1. gaseous TaF5(thf)⁺, doublet, in loosely held pieces, cation of: pentafluoro(tetrahydrofuran)tantalum: ωB97X-D3(BJ) ZPE correction 3.450 eV
2. H-terminated Si(100)-(2×1) with one H per dimer atom, reaction Si-H* + AlMe3 → Si-AlMe2* + CH4 (ligand exchange on a hydrogen-ended surface), 1.18 nm² surface cell: transition-state theory on HSE06-D3(BJ)//r2SCAN+rVV10 (remark: not checked against measurements) log10 of the reaction rate per free site in s⁻¹ from the gas at 1 Torr and 100 °C -5.2, log10 of the reaction rate per free site in s⁻¹ from the gas at 1 Torr and 200 °C -4.1, log10 of the reaction rate per free site in s⁻¹ from the gas at 1 Torr and 300 °C -3.3, log10 of the reaction rate per free site in s⁻¹ from the gas at 1 Torr and 400 °C -2.8, log10 of the rate coefficient in s⁻¹ for crossing the barrier out of the adsorbed state at 100 °C -0.2, log10 of the rate coefficient in s⁻¹ for crossing the barrier out of the adsorbed state at 200 °C 2.4
3. cyclo[C(CCH3)CCHCHCH]_ads → cyclo[C(CCH2)CCHCHCH]_ads + H_ads at the Al/Ni-terminated NiAl(110) surface: rev-vdW-DF2 C–H distance in the transition state, breaking bond 1.68 Å, magnitude of the imaginary frequency at the transition state in the rigid-slab approximation 803 cm^-1, q_Bader(ads) at the TS -2.04 e, ZPE difference between transition state and initial state -0.15 eV
4. suspended 6-cation-layer-thick TiO2 membrane cut parallel to the (001) plane of anatase (I41/amd), 2×2 surface unit cell, area 57 Å², NH3 adsorbed on both sides, 3 on each: r2SCAN+rVV10 (remark: not checked against measurements; sensitive to the arrangement of H) vertical distance from cation layer 1 to cation layer 2, counted from the face where the vacuum level is higher 2.386 Å, vertical distance from cation layer 2 to cation layer 3, counted from the face where the vacuum level is higher 2.380 Å, vertical distance from cation layer 3 to cation layer 4, counted from the face where the vacuum level is higher 2.384 Å, vertical distance from cation layer 4 to cation layer 5, counted from the face where the vacuum level is higher 2.385 Å, vertical distance from cation layer 5 to cation layer 6, counted from the face where the vacuum level is higher 2.365 Å
5. gaseous Mg(OAc)2, name: bis(acetato)magnesium: PBE0-D3(BJ)//ωB97X-D3(BJ) (remark: not checked against measurements; the ion is at best metastable) adiabatic electron affinity (EA_a) -0.02 eV, VDE (anion) 0.87 eV
6. wurtzite Al0.67Sc0.33N with Ga on 33.3% of the cation sites, stress-free, one quasi-random Sc16Al16Ga16N48 cell, single domain: PBEsol (remark: not checked against measurements) 33 component of the piezoelectric stress tensor e 2.12 C m⁻², 31 component of the piezoelectric stress tensor e -0.65 C m⁻², 15 component of the piezoelectric stress tensor e -0.27 C m⁻², e31,f -1.93 C m⁻²
7. hydrogen interstitial (H_i) in a-In-Ga-Zn-O with In:Ga:Zn = 2:1:2, averaged over the O sites of 2 In + 1 Ga type: r2SCAN (remark: a learned potential made the glass; not checked against measurements) ΔE relative to the O-site average, q = +1 0.04 eV
8. heavily doped InGaZnO4 (R3m) in which 3.1×10²¹ magnesium atoms per cm³ replace 25% of the zinc atoms, crystal with separate Ga and Zn layers, neutral dopants in a periodic supercell, undoped r2SCAN lattice parameters, without SOC: TASK on r2SCAN geometries (remark: not checked against measurements) impurity scattering potential for electrons (rms matrix element times cell volume) at q = 1.12 Å⁻¹ and 2.69 eV from the conduction band edge 13 eV Å³
9. hydrogen interstitial (H_i) in a-In-Ga-Zn-O with In:Ga:Zn = 1:3:6, 154-atom cell, configuration 7, Fermi energy at the conduction band edge, ½H2 reference: DD-PBE0 (remark: a learned potential made the glass; not checked against measurements) lowest defect formation energy over all sites, charge state +1 -0.12 eV, ΔEf(q = -1) at the lowest-energy site, with q = -1 limited to the hydride -0.34 eV
10. Mo(CO)6* + O* → Mo(CO)5* + CO2* step on the (321) surface of Mo: optB88-vdW//rev-vdW-DF2 (remark: the same calculation in rev-vdW-DF2 missed its lab check; a lower path, on which other bonds change too, may exist) activation energy relative to the separately adsorbed reactants 2.17 eV
11. SiO2(101) (α-cristobalite, single SiOH: 4.9 nm⁻²), F atom (in a molecule with no bond to the surface; bonded to C; one of 6 alike) of intact adsorbed hexafluoroacetylacetone (enol), coverage = 0.61/nm2: r2SCAN ΔSCF on r2SCAN+rVV10 geometries (remark: not checked against measurements) F 1s BE shift (ref. C-bonded F in Hhfac gas, 1.35 Å from its non-H neighbor) 0.08 eV, initial-state part of the F 1s shift (relative to F bonded to C in gaseous Hhfac, 1.35 Å from its heavy neighbour) 0.59 eV, final-state (screening) part of the F 1s shift (relative to F bonded to C in gaseous Hhfac, 1.35 Å from its heavy neighbour) -0.51 eV
12. TiN (100), bare, reaction Ru(tmm)(CO)3 → Ru(tmm)(CO)2* + CO* (Ru(tmm)(CO)3 = tricarbonyl(trimethylenemethane)ruthenium) at a full inhibitor layer of butylphosphonic acid (bound by BuPO3H2 → PC4H10O3* + ½ H2; 5.6 per nm²), A = 1.78 nm², P = 10 Pa: transition-state theory on optB88-vdW//r2SCAN+rVV10 (remark: not checked against measurements; a surface atom is drawn up, over an unknown barrier; from a constrained structure, not a true saddle; its electronic state is in doubt; with estimated vibrations) log10[k(250 °C)/s⁻¹] for the adsorbed precursor state reacting -90.3
13. the reaction SiO* → O* + Si* on Ni-terminated δ-Ni2Si(100) (axes b < a < c): rev-vdW-DF2 (remark: this method missed its lab check) forward barrier Ea,fwd, referenced to the adsorbed reactant 0.75 eV, ETS relative to the gas-phase reactant -1.72 eV
14. pristine W(110), inhibitor layer of 2,2,6,6-tetramethyl-3,5-heptanedione (enol) (bound by Hthd → C11H19O2* + ½ H2), 1.48 nm² supercell: r2SCAN+rVV10 (remark: this method missed its lab check on layers' densities and losses; this form may be reached only by further steps) saturated surface coverage, with filling stopped when sites run out or the energy gain per further molecule is more than 2.0 eV below that of the first 1.3 molecules per nm²
15. beta-trisilicon tetranitride, vacancy-assisted diffusion of substitutional O on N sites, path: the lowest for long-range travel along one line, charge +2: HSE06 (remark: a rival form or path lies close; the pair may not be bound; not checked against measurements) lowest principal value of the migration dipole tensor, P_saddle − ⟨P_ground⟩ with the ground state averaged over its orientations (positive when it dilates the lattice) -7.8 eV, intermediate principal value of the saddle-point elastic dipole tensor relative to the orientation-averaged ground state (positive = expansive) 3.3 eV, highest principal value of the activation elastic dipole tensor (saddle point minus orientation-averaged ground state, positive for expansion) 18.5 eV
16. amorphous HfO2 with 6.7 OH per nm², Mo atom (in Cl4MoO; bonded to O and 4 Cl, and to O of the surface) of reacted MoOCl4 (split into Cl3MoO (on O) and Cl (on Hf)), coverage 0.84 per nm²: PBEsol ΔSCF on r2SCAN+rVV10 geometries (remark: its lab check passed, but had no case like this; one small patch, and a learned potential made the glass; its calibration, in a metal, may not carry over; other products may be lower; less sure, as electrons probably drifted into a level that the hole pulls down; functionals disagree widely; less sure for a transition metal in a compound) Mo 3d5/2 XPS binding energy referred to the vacuum level of the surface before adsorption and calibrated to a single measured peak 236.69 eV